r2SCAN gives ZrCu2Al2 (I4/mmm) an unscreened free-electron (Drude) plasma energy of 5.17 eV, a minimum Drude plasma frequency over polarization directions of 4.61 eV, a lowest-energy plasmon of 15.41 eV, a solar absorptance αs (opaque) of 42 %, a daylight transmittance of a 10 nm film of 24 % and a hyperbolic window width of 0.00 eV. r2SCAN+rVV10 predicts that Ba2InGa2As4 (No. 12) has an unscreened free-electron (Drude) plasma energy of 2.62 eV, a minimum Drude plasma frequency over polarization directions of 1.46 eV, a lowest-energy plasmon of 12.50 eV, a solar absorptance αs (opaque) of 61 %, a daylight transmittance of a 10 nm film of 37 % and a hyperbolic window width of 0.19 eV. r2SCAN gives BaPdZn11 (No. 12) an unscreened free-electron (Drude) plasma energy of 5.21 eV, a minimum Drude plasma frequency over polarization directions of 4.46 eV, a lowest-energy plasmon of 11.43 eV, a localized surface plasmon resonance quality factor −ε1/ε2 at 633 nm of 0.55, a solar absorptance αs (opaque) of 26 % and a daylight transmittance of a 10 nm film of 18 %. r2SCAN predicts that Ca4Al2N (I41/amd) has an unscreened free-electron (Drude) plasma energy of 2.45 eV, a minimum Drude plasma frequency over polarization directions of 1.65 eV, a lowest-energy plasmon of 10.88 eV, a solar absorptance αs (opaque) of 55 %, a daylight transmittance of a 10 nm film of 31 % and a hyperbolic window width of 0.02 eV. r2SCAN predicts that YNi2Ga (No. 51) has an unscreened free-electron (Drude) plasma energy of 4.25 eV, a minimum Drude plasma frequency over polarization directions of 3.78 eV, a lowest-energy plasmon of 13.78 eV, a localized surface plasmon resonance quality factor −ε1/ε2 at 633 nm of 0.45, a solar absorptance αs (opaque) of 36 % and a daylight transmittance of a 10 nm film of 29 %. r2SCAN gives Ca2PtGe2Si (No. 69) an unscreened free-electron (Drude) plasma energy of 3.27 eV, a minimum Drude plasma frequency over polarization directions of 2.39 eV, a lowest-energy plasmon of 14.63 eV, a solar absorptance αs (opaque) of 56 %, a daylight transmittance of a 10 nm film of 28 % and a hyperbolic window width of 0.00 eV. r2SCAN predicts that Mg3Ag2Ga4Al2 (No. 164) has an unscreened free-electron (Drude) plasma energy of 5.17 eV, a minimum Drude plasma frequency over polarization directions of 3.76 eV, a lowest-energy plasmon of 13.13 eV, a localized surface plasmon resonance quality factor −ε1/ε2 at 633 nm of 0.20, a solar absorptance αs (opaque) of 32 % and a daylight transmittance of a 10 nm film of 11 %. r2SCAN predicts that ZrRuAu2 (No. 123) has an unscreened free-electron (Drude) plasma energy of 2.57 eV, a lowest-energy plasmon of 12.47 eV, a solar absorptance αs (opaque) of 39 %, a daylight transmittance of a 10 nm film of 7 %, a hyperbolic window width of 0.00 eV and an avg. Im ε_inter for λ from 800 to 2500 nm of 26. r2SCAN gives CaPtSi2 (No. 63) an unscreened free-electron (Drude) plasma energy of 5.04 eV, a minimum Drude plasma frequency over polarization directions of 3.53 eV, a lowest-energy plasmon of 16.69 eV, a localized surface plasmon resonance quality factor −ε1/ε2 at 633 nm of 0.14, a solar absorptance αs (opaque) of 44 % and a daylight transmittance of a 10 nm film of 44 %. r2SCAN predicts that BaCu2In (P63/mmc) has an unscreened free-electron (Drude) plasma energy of 4.77 eV, a minimum Drude plasma frequency over polarization directions of 2.20 eV, a lowest-energy plasmon of 2.88 eV, an optical transparency window width ΔE above the plasmon of 0.00 eV, a localized surface plasmon resonance quality factor −ε1/ε2 at 633 nm of 0.62 and a solar absorptance αs (opaque) of 40 %. r2SCAN+rVV10 gives AuGeSb2 (No. 122) an unscreened free-electron (Drude) plasma energy of 3.79 eV, a minimum Drude plasma frequency over polarization directions of 3.71 eV, a lowest-energy plasmon of 13.36 eV, a solar absorptance αs (opaque) of 51 %, a daylight transmittance of a 10 nm film of 37 % and a hyperbolic window width of 0.00 eV. r2SCAN predicts that Sr3Rh8B6 (Fmmm) has an unscreened free-electron (Drude) plasma energy of 3.27 eV, a minimum Drude plasma frequency over polarization directions of 3.11 eV, a lowest-energy plasmon of 13.00 eV, a solar absorptance αs (opaque) of 50 %, a daylight transmittance of a 10 nm film of 30 % and a hyperbolic window width of 0.00 eV. r2SCAN gives YAg7Zn5 (No. 44) an unscreened free-electron (Drude) plasma energy of 5.36 eV, a minimum Drude plasma frequency over polarization directions of 5.16 eV, a lowest-energy plasmon of 8.13 eV, a localized surface plasmon resonance quality factor −ε1/ε2 at 633 nm of 1.4, a solar absorptance αs (opaque) of 23 % and a daylight transmittance of a 10 nm film of 33 %. r2SCAN gives Sr2Zn3Ga4Al (P-4m2) an unscreened free-electron (Drude) plasma energy of 5.41 eV, a minimum Drude plasma frequency over polarization directions of 4.03 eV, a lowest-energy plasmon of 12.63 eV, a solar absorptance αs (opaque) of 39 %, a daylight transmittance of a 10 nm film of 22 % and a hyperbolic window width of 0.00 eV. r2SCAN gives Nb2RuB2 (No. 71) an unscreened free-electron (Drude) plasma energy of 4.81 eV, a minimum Drude plasma frequency over polarization directions of 4.27 eV, a lowest-energy plasmon of 22.80 eV, a solar absorptance αs (opaque) of 39 %, a daylight transmittance of a 10 nm film of 20 % and a hyperbolic window width of 0.00 eV. r2SCAN gives CoInSn3 (No. 12) an unscreened free-electron (Drude) plasma energy of 3.97 eV, a minimum Drude plasma frequency over polarization directions of 3.79 eV, a lowest-energy plasmon of 13.71 eV, a localized surface plasmon resonance quality factor −ε1/ε2 at 633 nm of 0.06, a solar absorptance αs (opaque) of 34 % and a daylight transmittance of a 10 nm film of 10 %. r2SCAN gives Sc2PdPt9 (No. 123) an unscreened free-electron (Drude) plasma energy of 4.40 eV, a minimum Drude plasma frequency over polarization directions of 3.42 eV, a solar absorptance αs (opaque) of 34 %, a daylight transmittance of a 10 nm film of 15 %, a hyperbolic window width of 0.00 eV and an avg. Im ε_inter for λ from 800 to 2500 nm of 51. r2SCAN gives Sr3Au4Zn2Al2 (No. 164) an unscreened free-electron (Drude) plasma energy of 4.87 eV, a minimum Drude plasma frequency over polarization directions of 3.44 eV, a lowest-energy plasmon of 8.64 eV, a localized surface plasmon resonance quality factor −ε1/ε2 at 633 nm of 0.46, a solar absorptance αs (opaque) of 34 % and a daylight transmittance of a 10 nm film of 33 %. r2SCAN gives TaNb4C4 (I4/m) an unscreened free-electron (Drude) plasma energy of 4.00 eV, a minimum Drude plasma frequency over polarization directions of 3.84 eV, a lowest-energy plasmon of 22.86 eV, a solar absorptance αs (opaque) of 42 %, a daylight transmittance of a 10 nm film of 21 % and a hyperbolic window width of 0.00 eV. r2SCAN gives La3Rh7Sb4 (C2/m) an unscreened free-electron (Drude) plasma energy of 2.41 eV, a minimum Drude plasma frequency over polarization directions of 1.96 eV, a lowest-energy plasmon of 13.63 eV, a solar absorptance αs (opaque) of 45 %, a daylight transmittance of a 10 nm film of 27 % and a hyperbolic window width of 0.00 eV. r2SCAN gives Ni2Sb3 (No. 167) an unscreened free-electron (Drude) plasma energy of 3.79 eV, a minimum Drude plasma frequency over polarization directions of 3.68 eV, a lowest-energy plasmon of 16.90 eV, a localized surface plasmon resonance quality factor −ε1/ε2 at 633 nm of 0.20, a solar absorptance αs (opaque) of 35 % and a daylight transmittance of a 10 nm film of 17 %. r2SCAN predicts that TiV2Re3 (No. 123) has an unscreened free-electron (Drude) plasma energy of 5.96 eV, a minimum Drude plasma frequency over polarization directions of 5.72 eV, a lowest-energy plasmon of 12.69 eV, a solar absorptance αs (opaque) of 39 %, a daylight transmittance of a 10 nm film of 18 % and a hyperbolic window width of 0.00 eV. r2SCAN gives EuNiIn2 (No. 63) an unscreened free-electron (Drude) plasma energy of 3.75 eV, a minimum Drude plasma frequency over polarization directions of 3.39 eV, a lowest-energy plasmon of 11.90 eV, a solar absorptance αs (opaque) of 43 %, a daylight transmittance of a 10 nm film of 26 % and a hyperbolic window width of 0.00 eV. r2SCAN gives Ca2Pd3PtAs4 (P-4m2) an unscreened free-electron (Drude) plasma energy of 4.13 eV, a minimum Drude plasma frequency over polarization directions of 3.08 eV, a lowest-energy plasmon of 14.80 eV, a localized surface plasmon resonance quality factor −ε1/ε2 at 633 nm of 0.81, a solar absorptance αs (opaque) of 39 % and a daylight transmittance of a 10 nm film of 48 %.